Simulation summary

| formula | space group | method | remark | absorption threshold for vertical transitions at α = 1 μm⁻¹ [eV] | calculated E_onset − E_g [eV] | absorption threshold for vertical transitions at α = 10 μm⁻¹ [eV] | optical absorption coefficient for vertical transitions at a wavelength of 589 nm [per μm] | ideal solar cell efficiency for a 0.5 μm thick absorber with direct absorption only [%] |
|---|---|---|---|---|---|---|---|---|
| rhombohedral CsH2PtRb | R3m, #160 | r2SCAN shifted to the HSE06 gap + SOC | - | 2.91 | 0.14 | 3.29 | 0.00 | 5.2 |
| triclinic Ba6F34Mg11 | P-1, #2 | r2SCAN shifted to the HSE06 gap | - | 9.62 | 0.58 | 10.33 | 0.00 | 0.0 |
| tetragonal AcAg2F8Na | I422, #97 | r2SCAN shifted to the HSE06 gap | - | 3.20 | 0.08 | 3.20 | 0.00 | 0.7 |
| C2H14B2N2 | P21/c | r2SCAN+rVV10 shifted to the HSE06 gap | - | 7.41 | 0.03 | 8.09 | 0.00 | 0.0 |
| triclinic C5H11F3N2 | P-1, #2 | r2SCAN+rVV10 shifted to the HSE06 gap | - | 5.94 | 0.05 | 6.05 | 0.00 | 0.0 |
| Rb2KH3 | Immm | r2SCAN+rVV10 shifted to the HSE06 gap | - | 4.06 | 0.01 | 4.22 | 0.00 | 0.0 |
| fairfieldite (Ca2Mn(PO4)2·2H2O) | - | r2SCAN+U shifted to the HSE06 gap | - | 6.34 | 0.53 | 7.93 | 0.00 | 0.0 |
| trigonal AcAlMoO6 | P312, #149 | r2SCAN shifted to the HSE06 gap | - | 4.09 | 0.57 | 4.33 | 0.00 | 0.1 |
| Cs4Au2HBr | P2/m | r2SCAN+rVV10 shifted to the HSE06 gap | - | 2.91 | 0.04 | 3.89 | 0.00 | 5.5 |
| CaAlCmO4 | I4mm | r2SCAN shifted to the HSE06 gap | - | 5.02 | 0.26 | 5.65 | 0.00 | 0.0 |
| orthorhombic F2O4Rb5Sb | Amm2, #38 | r2SCAN shifted to the HSE06 gap | - | 5.00 | 0.38 | 5.40 | 0.00 | 0.0 |
| monoclinic BeCl4K2 | P21/m, #11 | r2SCAN+rVV10 shifted to the HSE06 gap | - | 7.20 | 0.21 | 7.97 | 0.00 | 0.0 |
| hexagonal BaN7Si4Y | P63mc, #186 | r2SCAN shifted to the HSE06 gap | - | 4.69 | 0.48 | 5.25 | 0.00 | 0.0 |
| triclinic C12H12Eu2O16 | P-1, #2 | r2SCAN+rVV10 shifted to the HSE06 gap | - | 2.83 | 0.01 | 2.85 | 0.00 | 6.4 |
| monoclinic BaMo3O10 | P21/c, #14 | r2SCAN shifted to the HSE06 gap | - | 3.96 | 0.19 | 4.52 | 0.00 | 0.1 |
| rhombohedral BiCl6Pu | R-3, #148 | r2SCAN+rVV10 shifted to the HSE06 gap | - | 3.78 | 0.50 | 5.24 | 0.00 | 0.4 |
| trigonal Cr2O8PrRb | P-3m1, #164 | r2SCAN shifted to the HSE06 gap | 4f levels left out | 4.17 | 0.07 | 4.23 | 0.00 | 0.0 |
| monoclinic C2H8AsNO3 | P21, #4 | r2SCAN+rVV10 shifted to the HSE06 gap | - | 5.35 | 0.02 | 5.99 | 0.00 | 0.0 |
| PbCu2MnCl6 | R-3 | r2SCAN+U shifted to the HSE06 gap | - | 3.83 | 0.12 | 4.04 | 0.00 | 0.2 |
| triclinic C15H13FO3S | P-1, #2 | r2SCAN+rVV10 shifted to the HSE06 gap | - | 4.52 | 0.07 | 4.85 | 0.00 | 0.0 |
| trigonal AsCdF6Rb | P312, #149 | r2SCAN shifted to the HSE06 gap | - | 5.67 | 0.05 | 5.67 | 0.00 | 0.0 |
| monoclinic C4H4O4 | Pc, #7 | r2SCAN+rVV10 shifted to the HSE06 gap | - | 4.72 | 0.39 | 5.02 | 0.00 | 0.0 |
| forsterite (Mg2O4Si) | Pnma, #62 | r2SCAN shifted to the HSE06 gap | - | 7.20 | 0.51 | 7.85 | 0.00 | 0.0 |
| tetragonal Cs3F8Pa | I4/mmm, #139 | r2SCAN shifted to the HSE06 gap | - | 6.79 | 0.03 | 6.97 | 0.00 | 0.0 |